Relaxed structures from a DFT study of an O vacancy holding one H in amorphous In-Ga-Zn oxide (In:Ga:Zn = 3:2:1)

They can include metastable forms and reference structures, such as a clean host or a free molecule. Learned potentials proposed many of the starting structures, and made any amorphous part.

A periodic cell (Ga24HIn36O101Zn12, charge -1), relaxed in r2SCAN:
174
Lattice="13.0773 0 0 0 13.0773 0 0 0 13.0773" pbc="T T T"
O 10.425 0.318 0.007
In 1.597 0.481 0.048
O 7.299 1.109 0.026
In 1.059 3.861 0.259
O 5.342 6.756 0.439
In 10.559 9.292 0.621
Ga 11.831 1.169 0.711
O 0.801 10.419 0.655
O 2.929 4.831 0.948
In 8.989 5.113 0.89
In 8.672 12.747 0.874
O 12.554 8.157 0.957
O 3.19 8.958 1.056
O 2.89 12.28 1.13
O 1.958 2.164 1.261
O 7.675 11.034 1.397
O 4.939 1.391 1.487
O 0.036 0.158 1.628
Zn 7.698 8.434 1.553
Ga 1.243 8.792 1.601
In 6.817 2.42 1.665
O 5.454 4.051 1.727
O 11.293 2.335 2.078
In 3.665 2.963 2.136
O 0.239 4.554 2.077
O 10.473 5.819 2.128
O 7.875 6.553 2.132
O 10.936 10.835 2.118
In 12.419 6.43 2.23
O 8.498 3.571 2.286
O 1.411 7.064 2.374
O 6.075 9.205 2.406
In 12.916 11.312 2.399
Zn 4.264 12.826 2.352
Ga 2.727 5.811 2.507
In 5.957 5.932 2.458
O 9.535 8.616 2.5
O 8.907 0.639 2.638
Ga 4.3 8.701 2.609
Ga 9.655 2.288 2.884
Zn 1.32 0.852 2.962
Ga 12.497 3.318 3.115
O 4.19 6.891 3.063
O 0.809 9.629 3.223
Ga 6.828 10.824 3.183
O 5.877 12.437 3.3
O 3.176 0.959 3.54
Ga 10.036 10.056 3.572
O 3.127 4.383 3.697
O 6.621 2.223 3.828
In 9.515 6.802 3.769
O 0.585 2.252 3.981
O 8.59 11.077 4.043
O 3.683 9.587 4.102
O 11.871 6.969 4.236
O 0.691 12.251 4.171
O 6.275 5.145 4.384
Zn 9.242 12.975 4.423
O 11.517 3.919 4.499
Ga 6.268 0.617 4.617
Zn 2.026 10.601 4.63
O 9.344 2.214 4.692
Zn 12.872 8.616 4.68
Zn 1.893 3.431 4.752
In 7.792 3.755 4.792
O 11.232 9.725 4.917
O 6.271 10.412 5.031
O 9.149 5.338 5.208
Ga 3.272 0.546 5.305
O 8.765 8.222 5.395
O 10.935 13.044 5.361
Ga 4.878 9.367 5.537
In 4.754 5.779 5.554
Ga 12.761 12.793 5.591
O 5.704 7.698 5.722
O 7.674 13.058 5.714
In 12.024 5.44 5.837
O 4.963 0.923 5.878
In 11.026 2.287 5.881
O 1.077 9.461 5.944
O 2.868 11.951 5.897
O 2.974 6.562 6.017
Zn 7.78 10.953 6.032
O 2.531 2.056 6.197
O 0.809 4.137 6.217
Ga 7.333 7.937 6.533
O 12.807 1.342 6.556
In 10.345 8.889 6.638
O 0.284 6.75 6.758
Zn 2.398 8.184 6.82
O 8.012 3.33 6.93
Zn 1.772 5.535 7.126
O 3.887 9.543 7.116
O 9.38 10.784 7.149
O 12.67 11.733 7.12
Ga 0.94 2.54 7.194
O 11.059 3.892 7.227
O 4.899 4.365 7.197
O 10.834 6.882 7.269
In 7.93 1.169 7.422
In 9.403 5.248 7.372
In 4.16 2.237 7.549
O 10.02 1.21 7.642
Ga 0.502 10.151 7.583
Ga 3.446 11.466 7.597
O 7.739 6.51 7.675
O 7.105 9.381 7.703
In 10.755 12.318 7.686
Zn 6.591 3.684 8.129
O 11.927 9.24 8.075
O 6.076 1.675 8.259
Ga 12.565 7.421 8.265
O 3.579 0.286 8.477
O 1.281 8.504 8.47
O 5.06 11.334 8.527
O 1.888 11.079 8.615
H 1.294 2.748 8.653
O 2.381 5.784 8.883
O 7.627 12.669 8.89
Ga 5.537 13.041 9.018
O 5.322 7.275 9.126
In 5.385 9.359 9.108
In 8.37 10.616 9.129
In 10.415 2.636 9.162
In 4.354 5.269 9.18
O 3.813 3.184 9.366
Ga 7.005 6.604 9.356
O 9.76 4.736 9.461
O 10.431 11.528 9.622
O 6.489 4.796 9.673
O 9.53 8.94 9.794
In 1.781 13.03 9.814
O 12.566 6.588 9.929
O 8.445 2.45 10.023
O 12.22 3.208 10.039
Zn 11.261 9.764 9.98
In 2.007 9.356 10.205
O 11.003 0.884 10.453
O 6.902 9.908 10.483
O 5.82 0.324 10.762
Ga 12.719 1.538 10.834
In 1.653 5.603 10.765
In 7.819 0.751 10.915
In 11.463 4.978 10.875
O 7.975 6.664 10.884
O 12.991 9.485 10.867
Ga 3.334 2.644 11.024
In 8.244 4.383 10.979
O 4.002 9.262 11.046
O 3.918 5.689 11.265
Ga 9.035 8.068 11.316
O 1.834 3.613 11.398
O 1.965 11.182 11.358
Ga 10.551 12.377 11.413
O 3.012 0.838 11.559
O 1.821 7.613 11.647
O 8.608 12.068 11.753
In 12.734 7.614 11.94
O 13.029 12.786 11.991
Ga 0.073 10.94 12.099
O 4.751 2.824 12.156
O 9.979 4.55 12.234
O 10.64 7.715 12.199
O 11.196 10.761 12.224
O 0.007 5.485 12.257
In 3.882 7.549 12.296
In 7.039 10.632 12.411
In 5.05 0.692 12.605
O 12.861 2.19 12.647
In 5.18 4.752 12.747
O 7.29 4.38 12.832
In 3.378 10.752 12.845
O 8.412 8.995 12.854
O 5.258 11.593 12.901

A periodic cell (Ga24HIn36O101Zn12, charge -1), relaxed in HSE06:
174
Lattice="13.0773 0 0 0 13.0773 0 0 0 13.0773" pbc="T T T"
O 10.429 0.307 0.022
O 7.279 1.125 0.047
In 1.614 0.461 0.052
In 1.027 3.853 0.24
O 5.329 6.752 0.431
In 10.567 9.293 0.621
Ga 11.842 1.156 0.714
O 0.771 10.415 0.676
O 2.887 4.846 0.927
In 8.995 5.107 0.883
O 12.56 8.133 0.948
In 8.66 12.78 0.872
O 3.185 8.969 1.049
O 2.931 12.272 1.083
O 1.943 2.159 1.232
O 7.675 11.069 1.384
O 4.915 1.406 1.495
O 0.044 0.146 1.634
Zn 7.691 8.406 1.552
Ga 1.235 8.791 1.604
In 6.793 2.409 1.695
O 5.466 4.06 1.69
In 3.644 3.016 2.025
O 0.182 4.557 2.03
O 11.298 2.314 2.09
O 10.456 5.837 2.127
O 7.853 6.53 2.142
O 10.953 10.791 2.126
O 8.502 3.538 2.224
In 12.406 6.433 2.237
O 1.4 7.065 2.383
O 6.074 9.224 2.384
In 12.912 11.308 2.409
Zn 4.25 12.841 2.367
Ga 2.721 5.822 2.491
In 5.941 5.914 2.471
O 9.524 8.601 2.501
O 8.929 0.63 2.644
Ga 4.303 8.709 2.596
Ga 9.652 2.286 2.874
Zn 1.302 0.85 2.978
O 4.189 6.898 3.029
Ga 12.491 3.326 3.107
O 0.812 9.631 3.225
Ga 6.833 10.832 3.169
O 5.883 12.441 3.299
O 3.142 0.887 3.559
O 3.111 4.364 3.628
Ga 10.029 10.033 3.57
O 6.654 2.213 3.835
In 9.506 6.79 3.77
O 0.601 2.283 3.957
O 8.595 11.07 4.03
O 3.694 9.583 4.098
O 11.879 6.956 4.239
O 0.649 12.239 4.187
O 6.237 5.11 4.39
Zn 9.245 12.971 4.423
O 11.537 3.931 4.504
Ga 6.266 0.613 4.62
Zn 2.027 10.593 4.646
O 9.357 2.242 4.681
Zn 1.925 3.423 4.745
Zn 12.871 8.621 4.672
In 7.779 3.749 4.819
O 11.222 9.71 4.916
O 6.281 10.405 5.019
O 9.109 5.34 5.201
Ga 3.275 0.53 5.322
O 8.775 8.222 5.407
O 10.91 13.037 5.4
Ga 4.887 9.369 5.53
In 4.795 5.797 5.615
Ga 12.734 12.788 5.605
O 5.726 7.705 5.725
O 7.676 13.062 5.714
In 12.057 5.436 5.839
O 4.964 0.927 5.871
In 11.014 2.306 5.884
O 2.869 11.942 5.92
O 3.01 6.566 6.048
O 1.068 9.462 5.959
Zn 7.793 10.956 6.01
O 2.548 2.049 6.206
O 0.845 4.138 6.217
O 12.797 1.36 6.52
Ga 7.348 7.949 6.544
In 10.352 8.893 6.638
O 0.288 6.737 6.782
Zn 2.403 8.197 6.832
O 8.006 3.31 6.933
Zn 1.79 5.542 7.14
O 3.899 9.549 7.104
O 12.655 11.744 7.142
Ga 0.942 2.535 7.172
O 11.064 3.914 7.202
O 4.903 4.367 7.221
O 9.377 10.778 7.152
O 10.837 6.893 7.254
In 7.921 1.155 7.422
In 9.421 5.26 7.357
In 4.154 2.226 7.57
Ga 0.497 10.158 7.594
Ga 3.44 11.446 7.614
O 10.007 1.212 7.658
O 7.754 6.508 7.667
O 7.104 9.379 7.722
In 10.738 12.317 7.688
Zn 6.589 3.664 8.143
O 11.927 9.243 8.079
O 6.072 1.661 8.246
Ga 12.555 7.428 8.266
O 3.584 0.283 8.483
O 1.283 8.516 8.483
H 1.294 2.7 8.645
O 1.878 11.087 8.625
O 5.025 11.318 8.589
O 2.393 5.76 8.905
O 7.601 12.666 8.894
Ga 5.531 13.032 9.034
O 5.335 7.277 9.121
In 5.402 9.355 9.137
In 8.368 10.617 9.126
In 10.404 2.611 9.18
In 4.365 5.265 9.191
Ga 7.013 6.602 9.341
O 3.837 3.179 9.384
O 9.772 4.712 9.434
O 10.405 11.537 9.617
O 6.504 4.801 9.672
O 9.525 8.961 9.805
In 1.79 13.037 9.816
O 12.528 6.606 9.925
O 12.208 3.185 10.024
Zn 11.257 9.78 9.993
O 8.462 2.452 10.068
In 1.993 9.348 10.222
O 11.019 0.867 10.46
O 6.913 9.926 10.493
O 5.801 0.405 10.758
Ga 12.726 1.527 10.839
In 11.483 4.964 10.839
In 1.681 5.596 10.781
In 7.793 0.769 10.928
O 7.999 6.679 10.851
O 12.989 9.48 10.89
Ga 3.337 2.647 11.039
In 8.279 4.412 10.96
O 3.991 9.237 11.049
O 3.94 5.689 11.263
Ga 9.038 8.083 11.319
O 1.835 3.612 11.399
O 1.97 11.157 11.372
Ga 10.537 12.381 11.418
O 3.02 0.842 11.566
O 1.821 7.596 11.645
O 8.596 12.106 11.757
In 12.728 7.6 11.932
O 13.052 12.783 12.019
Ga 0.074 10.939 12.115
O 4.72 2.842 12.206
O 9.997 4.617 12.213
O 0.014 5.478 12.213
O 10.645 7.76 12.201
O 11.191 10.771 12.216
In 3.873 7.538 12.301
In 7.064 10.641 12.416
In 5.039 0.693 12.617
O 12.834 2.195 12.64
In 5.239 4.77 12.709
O 7.319 4.432 12.788
In 3.412 10.743 12.818
O 5.276 11.597 12.838
O 8.405 8.996 12.86

A periodic cell (Ga24HIn36O101Zn12, charge +1), relaxed in r2SCAN:
174
Lattice="13.0773 0 0 0 13.0773 0 0 0 13.0773" pbc="T T T"
O 10.54 0.381 0.046
O 7.24 1.093 0.116
In 1.178 3.95 0.26
O 5.407 6.806 0.421
O 0.864 10.465 0.642
Ga 11.943 1.256 0.734
In 10.548 9.396 0.664
O 3.325 12.529 0.66
In 9.026 5.025 0.842
O 12.451 8.243 0.88
In 8.73 12.818 0.89
O 3.009 4.914 0.967
O 3.293 9.082 0.956
O 2.045 2.24 1.3
O 8.002 10.94 1.315
Zn 7.756 8.374 1.422
O 0.218 0.143 1.454
Ga 1.365 8.873 1.536
O 4.888 1.487 1.706
In 6.802 2.379 1.819
O 5.553 4.096 1.774
O 0.32 4.62 2.073
O 10.512 5.73 2.143
O 7.948 6.532 2.07
In 12.436 6.466 2.091
O 11.565 2.348 2.213
In 3.672 3.162 2.24
O 8.573 3.487 2.249
O 1.444 7.125 2.158
O 10.961 10.882 2.163
O 6.199 9.243 2.259
In 12.924 11.334 2.34
Zn 4.499 12.72 2.289
Ga 2.797 5.94 2.533
In 6.011 5.99 2.455
O 9.584 8.619 2.482
Ga 4.408 8.822 2.498
O 9.176 0.628 2.672
Ga 9.835 2.311 2.861
Zn 1.48 0.709 2.969
O 4.279 7.038 3.007
O 6.274 12.472 3.028
Ga 7.027 10.773 3.091
Ga 12.849 3.337 3.196
O 0.895 9.677 3.155
O 3.06 12.858 3.501
Ga 10.107 10.027 3.594
In 9.457 6.825 3.678
O 1.168 2.361 3.844
O 3.336 4.628 3.754
O 6.733 2.159 3.981
O 3.769 9.676 4.008
O 11.991 7.05 4.12
O 8.693 11.062 4.057
O 0.523 12.25 4.093
O 6.498 5.243 4.399
Zn 9.403 12.904 4.415
Zn 2.09 10.663 4.53
Ga 6.462 0.441 4.589
Zn 12.926 8.717 4.559
O 9.616 2.443 4.661
In 7.922 3.761 4.792
O 12.305 3.764 4.883
O 6.383 10.355 4.898
O 11.274 9.723 4.957
Ga 3.506 0.157 5.228
O 9.544 5.314 5.184
In 4.667 5.703 5.32
O 8.785 8.187 5.341
Ga 4.948 9.373 5.428
O 10.97 13.04 5.519
In 11.74 5.616 5.629
Ga 12.817 12.694 5.637
O 3.038 1.866 5.724
Ga 1.29 2.503 5.676
O 5.671 7.665 5.657
O 7.91 13.064 5.736
O 5.19 0.025 5.788
O 2.908 6.622 5.862
O 1.113 9.415 5.881
In 11.134 2.189 6.008
Zn 7.778 10.98 6.035
O 2.565 11.889 6.052
O 0.002 1.337 6.306
Ga 7.301 7.958 6.445
In 10.331 8.889 6.653
Zn 2.53 8.227 6.757
O 8.062 3.421 6.932
Zn 2.062 5.418 7.019
O 4.766 4.445 7.105
O 0.141 5.913 7.124
O 3.993 9.566 7.051
O 1.548 3.54 7.177
O 10.866 6.901 7.23
O 9.408 10.779 7.186
O 12.692 11.721 7.196
O 11.123 3.81 7.352
In 9.411 5.238 7.427
In 7.902 1.206 7.459
In 3.81 2.431 7.543
Ga 0.522 10.108 7.514
O 7.812 6.581 7.609
O 7.098 9.454 7.602
Ga 3.44 11.377 7.573
O 10.021 1.238 7.717
In 10.751 12.334 7.681
Zn 6.434 3.696 7.932
O 5.911 1.716 7.969
O 11.984 9.164 8.033
Zn 12.969 4.107 8.091
Ga 12.669 7.334 8.239
O 1.305 8.408 8.342
O 3.497 0.41 8.395
O 1.893 10.993 8.629
O 4.915 11.409 8.694
O 2.45 5.894 8.863
O 7.543 12.719 8.915
Ga 5.409 0.115 8.961
O 5.372 7.341 9.102
In 5.441 9.422 9.079
In 8.394 10.666 9.111
In 4.396 5.368 9.192
In 10.353 2.657 9.279
Ga 7.036 6.621 9.271
O 3.88 3.28 9.403
O 6.507 4.809 9.519
O 9.744 4.75 9.487
In 1.855 0.004 9.657
O 9.586 8.984 9.736
O 10.527 11.641 9.669
O 12.34 3.535 9.869
O 12.702 6.528 9.913
Zn 11.303 9.816 9.894
O 8.366 2.413 10.002
In 2.023 9.322 10.12
O 11.204 1.132 10.486
O 6.987 9.91 10.452
O 5.662 0.607 10.714
Ga 12.912 1.951 10.694
In 1.646 5.638 10.713
O 7.988 6.644 10.804
O 13.007 9.431 10.783
In 7.695 0.732 10.932
In 8.159 4.357 10.934
H 13.076 12.825 10.887
Ga 3.366 2.698 11.021
In 11.319 5.232 10.998
O 4.028 9.27 10.965
Ga 9.164 7.962 11.187
O 1.787 3.613 11.323
O 3.933 5.687 11.29
O 1.939 11.182 11.324
O 2.909 0.903 11.379
Ga 10.693 12.489 11.437
O 1.862 7.652 11.623
O 8.718 12.176 11.753
O 12.785 12.586 11.788
O 10.715 7.21 11.863
In 12.788 7.625 11.929
Ga 0.119 10.781 12.078
O 9.955 4.279 12.213
O 11.216 10.676 12.232
O 4.626 2.816 12.323
O 0.039 5.508 12.315
In 3.925 7.568 12.279
In 7.286 10.591 12.377
O 13.049 2.131 12.594
In 3.599 10.794 12.575
In 5.018 0.692 12.712
O 7.274 4.437 12.786
In 5.176 4.767 12.802
O 8.639 8.877 12.77
O 5.514 11.565 12.753
In 1.725 0.628 13.075

A periodic cell (Ga24HIn36O101Zn12, charge +1), relaxed in HSE06:
174
Lattice="13.0773 0 0 0 13.0773 0 0 0 13.0773" pbc="T T T"
O 10.568 0.36 0.05
O 7.244 1.101 0.121
In 1.169 3.971 0.258
O 5.38 6.799 0.408
O 3.356 12.563 0.622
Ga 11.963 1.243 0.738
In 10.558 9.399 0.683
O 0.815 10.437 0.68
In 9.033 5.029 0.843
O 12.411 8.213 0.878
In 8.74 12.841 0.877
O 2.99 4.924 0.967
O 3.299 9.111 0.972
O 2.037 2.267 1.302
O 8.009 10.973 1.304
O 0.249 0.13 1.433
Zn 7.763 8.373 1.426
Ga 1.395 8.886 1.568
O 4.893 1.515 1.695
O 5.556 4.106 1.737
In 6.804 2.4 1.801
O 0.273 4.623 2.051
O 10.489 5.763 2.15
O 7.928 6.527 2.076
In 12.422 6.475 2.108
O 11.575 2.333 2.213
In 3.677 3.19 2.2
O 8.595 3.463 2.191
O 1.442 7.133 2.157
O 10.989 10.849 2.192
O 6.211 9.264 2.252
Zn 4.484 12.759 2.29
In 6 5.978 2.447
In 12.933 11.34 2.359
Ga 2.809 5.96 2.521
O 9.572 8.615 2.493
Ga 4.427 8.833 2.495
O 9.21 0.615 2.661
Ga 9.839 2.304 2.85
Zn 1.461 0.732 2.985
O 4.293 7.049 2.983
O 6.258 12.473 3.033
Ga 7.027 10.787 3.088
Ga 12.834 3.352 3.201
O 0.91 9.689 3.18
O 3.055 12.898 3.507
Ga 10.105 10.011 3.605
O 3.366 4.643 3.724
In 9.424 6.822 3.68
O 6.776 2.17 3.945
O 1.143 2.381 3.866
O 3.788 9.661 4.015
O 12.018 7.045 4.128
O 8.692 11.05 4.052
O 0.502 12.274 4.099
O 6.481 5.219 4.384
Zn 9.4 12.893 4.404
Ga 6.47 0.464 4.562
O 9.616 2.462 4.645
Zn 12.932 8.723 4.573
Zn 2.111 10.632 4.561
In 7.921 3.763 4.806
O 12.255 3.783 4.871
O 6.375 10.367 4.903
O 11.264 9.701 4.968
Ga 3.506 0.168 5.234
O 9.525 5.325 5.185
In 4.676 5.691 5.33
O 8.784 8.182 5.359
Ga 4.962 9.361 5.438
O 10.943 13.04 5.534
In 11.731 5.631 5.625
Ga 12.78 12.699 5.636
Ga 1.266 2.497 5.699
O 5.687 7.656 5.658
O 7.902 13.067 5.718
O 5.196 0.145 5.774
O 2.996 1.85 5.775
O 2.936 6.605 5.892
O 1.117 9.408 5.909
In 11.106 2.197 6.007
Zn 7.788 10.973 6.024
O 2.62 11.867 6.049
O 13.037 1.341 6.301
Ga 7.305 7.947 6.464
In 10.333 8.881 6.66
Zn 2.538 8.214 6.784
O 8.061 3.403 6.925
Zn 2.042 5.412 7.029
O 4.789 4.424 7.103
O 0.126 5.934 7.117
O 4.002 9.551 7.057
O 1.494 3.554 7.171
O 10.854 6.898 7.224
O 9.408 10.769 7.192
O 12.674 11.717 7.191
In 7.894 1.181 7.439
O 11.096 3.8 7.354
In 9.416 5.242 7.429
In 3.87 2.412 7.533
Ga 0.522 10.114 7.531
O 7.811 6.563 7.617
O 7.1 9.437 7.621
Ga 3.434 11.345 7.594
O 10.002 1.228 7.721
In 10.74 12.33 7.689
O 5.934 1.705 8.004
Zn 6.458 3.689 7.955
O 11.989 9.151 8.034
Zn 12.935 4.112 8.091
Ga 12.682 7.339 8.249
O 3.518 0.412 8.394
O 1.312 8.426 8.37
O 1.88 11.019 8.647
O 4.92 11.395 8.691
O 2.464 5.894 8.866
O 7.549 12.713 8.911
Ga 5.413 0.094 8.977
O 5.381 7.338 9.103
In 5.456 9.415 9.103
In 8.394 10.655 9.108
In 4.399 5.359 9.183
In 10.333 2.649 9.274
Ga 7.035 6.612 9.276
O 3.862 3.277 9.384
O 9.744 4.74 9.481
O 6.507 4.807 9.532
In 1.828 0.117 9.578
O 9.577 8.991 9.746
O 10.524 11.631 9.666
O 12.316 3.509 9.872
O 12.717 6.505 9.902
Zn 11.3 9.807 9.905
O 8.374 2.423 10.04
In 2.012 9.328 10.148
O 11.172 1.119 10.478
O 6.994 9.936 10.46
O 5.676 0.582 10.726
Ga 12.863 1.917 10.695
In 1.649 5.646 10.703
O 7.994 6.652 10.797
O 12.993 9.407 10.811
H 13.061 12.73 10.807
In 7.701 0.731 10.916
In 8.177 4.37 10.938
Ga 3.361 2.714 11.014
In 11.323 5.228 10.986
O 4.03 9.253 10.959
Ga 9.171 7.962 11.193
O 2.868 0.924 11.343
O 1.809 3.652 11.345
O 3.96 5.684 11.274
O 1.938 11.101 11.39
Ga 10.698 12.471 11.437
O 1.867 7.635 11.624
O 12.773 12.547 11.712
O 10.729 7.197 11.813
O 8.721 12.199 11.754
In 12.789 7.607 11.944
Ga 0.116 10.761 12.101
O 9.958 4.311 12.213
O 4.631 2.814 12.306
O 0.035 5.502 12.295
In 3.929 7.558 12.252
O 11.21 10.668 12.252
In 7.307 10.607 12.38
O 13.062 2.102 12.578
In 3.623 10.794 12.576
In 5.044 0.697 12.712
O 5.526 11.554 12.744
O 7.285 4.468 12.772
In 5.199 4.77 12.769
O 8.656 8.88 12.779
In 1.755 0.664 13.072

A periodic cell (Ga24HIn36O101Zn12, charge +1), relaxed in r2SCAN:
174
Lattice="13.0773 0 0 0 13.0773 0 0 0 13.0773" pbc="T T T"
O 10.54 0.41 0.024
O 7.258 1.064 0.102
In 1.158 3.907 0.258
O 5.399 6.761 0.41
O 0.922 10.453 0.635
Ga 11.957 1.269 0.717
In 10.572 9.346 0.68
O 3.316 12.493 0.663
In 9.02 5.021 0.835
O 2.993 4.871 0.947
O 12.471 8.229 0.893
In 8.734 12.792 0.882
O 3.322 9.048 0.968
O 2.053 2.168 1.219
O 7.992 10.92 1.34
Zn 7.762 8.382 1.444
O 0.184 0.159 1.508
Ga 1.387 8.859 1.535
O 4.896 1.454 1.689
In 6.806 2.337 1.819
O 5.55 4.058 1.76
O 0.325 4.613 2.072
O 10.513 5.728 2.135
O 7.943 6.525 2.068
In 12.446 6.456 2.096
O 11.55 2.356 2.205
In 3.653 3.115 2.2
O 8.559 3.482 2.236
O 1.46 7.107 2.155
O 10.962 10.867 2.156
O 6.197 9.223 2.287
In 12.932 11.317 2.314
Zn 4.492 12.694 2.28
In 6.013 5.95 2.442
Ga 2.796 5.903 2.517
O 9.586 8.607 2.495
Ga 4.411 8.793 2.532
O 9.16 0.629 2.656
Ga 9.825 2.312 2.848
Zn 1.496 0.698 2.937
O 4.284 6.999 3.009
O 0.896 9.658 3.148
Ga 7.02 10.765 3.101
O 6.26 12.46 3.054
Ga 12.839 3.325 3.182
O 3.058 12.839 3.502
Ga 10.107 10.03 3.591
O 3.34 4.591 3.73
In 9.45 6.808 3.675
O 1.183 2.362 3.796
O 6.735 2.138 3.985
O 3.76 9.658 4.034
O 11.994 7.034 4.125
O 8.693 11.06 4.071
O 0.529 12.212 4.089
O 6.497 5.232 4.402
Zn 9.38 12.918 4.403
Zn 12.934 8.706 4.549
Zn 2.077 10.673 4.524
Ga 6.448 0.43 4.615
O 9.616 2.441 4.652
In 7.906 3.736 4.809
O 12.339 3.75 4.887
O 11.28 9.713 4.946
O 6.386 10.343 4.918
Ga 3.494 0.149 5.227
O 9.538 5.298 5.183
In 4.66 5.694 5.304
O 8.778 8.176 5.338
Ga 4.937 9.389 5.463
O 10.947 13.026 5.507
Ga 1.269 2.505 5.63
In 11.739 5.599 5.63
Ga 12.799 12.677 5.611
O 3.017 1.858 5.707
O 5.648 7.669 5.672
O 5.171 0.018 5.803
O 2.909 6.626 5.85
O 7.909 13.061 5.763
O 1.116 9.409 5.877
In 11.133 2.179 5.998
Zn 7.793 10.985 6.028
O 2.555 11.886 6.062
O 13.072 1.327 6.262
Ga 7.287 7.964 6.433
In 10.351 8.863 6.629
Zn 2.538 8.237 6.743
O 8.041 3.4 6.954
Zn 2.065 5.426 7.002
O 1.551 3.534 7.148
O 4.735 4.427 7.104
O 0.147 5.921 7.117
O 3.986 9.588 7.099
O 10.866 6.892 7.224
O 9.417 10.725 7.203
O 12.662 11.704 7.162
O 11.126 3.831 7.326
In 9.385 5.257 7.407
In 7.917 1.174 7.519
In 3.686 2.461 7.549
Ga 0.519 10.115 7.501
O 7.799 6.602 7.608
O 7.066 9.448 7.611
Ga 3.4 11.427 7.612
O 10.077 1.252 7.728
In 10.709 12.304 7.653
Zn 6.387 3.645 7.939
O 5.905 1.66 8.005
O 11.995 9.154 8.026
Zn 12.986 4.134 8.082
Ga 12.691 7.341 8.239
O 1.325 8.402 8.336
O 3.362 0.436 8.449
O 1.843 11.01 8.643
O 4.923 11.471 8.686
O 2.427 5.826 8.865
Ga 5.179 0.213 9.025
O 7.889 12.675 8.958
O 5.348 7.328 9.107
In 5.387 9.429 9.08
In 8.322 10.597 9.082
In 10.382 2.754 9.219
In 4.39 5.354 9.197
Ga 7.02 6.626 9.27
O 3.918 3.248 9.418
O 6.511 4.803 9.509
O 9.738 4.795 9.469
O 10.898 11.799 9.729
H 11.518 0.5 9.816
O 9.635 9.104 9.806
In 1.673 13.01 9.806
O 12.345 3.606 9.857
O 12.706 6.567 9.921
Zn 11.384 9.887 9.87
O 8.438 2.393 10.019
In 2.038 9.311 10.114
O 11.322 1.224 10.437
O 6.95 9.857 10.461
O 5.744 0.556 10.717
Ga 0.102 2.113 10.696
In 1.634 5.626 10.723
O 8.018 6.672 10.772
O 13.058 9.469 10.801
In 7.794 0.651 10.9
In 8.165 4.35 10.917
Ga 3.352 2.647 11.017
In 11.326 5.272 11.002
O 4.043 9.239 10.96
Ga 9.18 7.992 11.187
O 1.721 3.522 11.252
O 3.893 5.644 11.292
O 2.038 11.172 11.296
O 2.942 0.855 11.388
O 1.878 7.646 11.618
Ga 10.864 12.361 11.6
O 8.789 12.094 11.786
O 12.966 12.665 11.827
O 10.736 7.25 11.872
In 12.813 7.665 11.928
Ga 0.21 10.875 12.06
O 9.957 4.309 12.195
O 4.618 2.794 12.305
O 0.072 5.515 12.302
In 3.926 7.54 12.278
O 11.301 10.642 12.299
In 7.304 10.572 12.376
O 12.97 2.24 12.598
In 3.637 10.758 12.6
In 5.021 0.668 12.697
O 7.277 4.445 12.763
In 5.176 4.732 12.789
O 8.652 8.87 12.788
O 5.539 11.55 12.765
In 1.647 0.492 13.021
